DFT results

With r²SCAN, we obtain for an O atom (bonded to 2 Ga and 1 Zn; 2.87 Å from the defect) at an O vacancy holding one H (charge +1; as H on metal; the missing O was bonded to 2 In, 1 Ga and 1 Zn; nearest metals Ga at 2.0 Å, In at 2.0 Å, In at 2.5 Å, Zn at 2.8 Å and Zn at 3.5 Å) in reduced-density amorphous InGaZnO4 (ρ = 4.75 g cm⁻³) (remark: such values missed their lab check; a learned potential made the glass) a quadrupole coupling C_Q of ¹⁷O of 4.92 MHz and a field-gradient asymmetry η of 0.57.